Formula; System; Functional; Remark; ω_max of H (harmonic) [cm⁻¹]; QB(H) [e]
an O vacancy holding one H in amorphous In-Hf-Zn oxide (In:Hf:Zn = 3:1:2); charge -1, with H bonded to In at 1.90 Å, Hf at 2.19 Å, and 2.64 Å from the nearest O; DFT-r2SCAN; "a learned potential made the glass; this method's wavenumbers just missed their lab check"; 1224; -0.55
V_O containing one H in amorphous In_4Ga_1Sn_1O_x; q = -1, H–In = 1.73 Å, nearest O at 2.54 Å from H; DFT-r2SCAN; "a learned potential made the glass; this method's wavenumbers just missed their lab check"; 1764; -0.37
H at an O vacancy site in amorphous In Sn oxide with In and Sn in the atomic ratio 5:1; H bound to a pair of In atoms at distances of 1.81 and 2.13 Å, q = +1, no O closer to H than the one at 2.48 Å; DFT-r2SCAN; "a learned potential made the glass; this method's wavenumbers just missed their lab check"; 1448; -0.43
an O vacancy holding one H in amorphous In-Ti oxide (In:Ti = 5:1); charge -1, with H bonded to In at 1.93 Å, In at 2.01 Å, In at 2.37 Å, and 2.51 Å from the nearest O; DFT-r2SCAN; "a learned potential made the glass; this method's wavenumbers just missed their lab check"; 1163; -0.48
H_i defect in amorphous In-W-Zn oxide, cation ratio In:W:Zn = 3:1:2; q = -1, d(H–In) = 1.96 Å, d(H–W) = 2.03 Å, d_min(H···O) = 2.40 Å; DFT-r2SCAN; "a learned potential made the glass; this method's wavenumbers just missed their lab check"; 1228; -0.52
an O vacancy holding one H in amorphous Sn-Zn oxide (Sn:Zn = 2:1); charge +1, with H bonded to Sn at 1.79 Å, Zn at 2.11 Å, and 2.38 Å from the nearest O; DFT-r2SCAN; "a learned potential made the glass; this method's wavenumbers just missed their lab check"; 1625; -0.43
an O vacancy holding one H in amorphous In-Ge oxide (In:Ge = 5:1); charge +1, with H bonded to Ge at 1.55 Å, In at 2.08 Å, and 2.60 Å from the nearest O; DFT-r2SCAN; "a learned potential made the glass; this method's wavenumbers just missed their lab check"; 1990; -0.38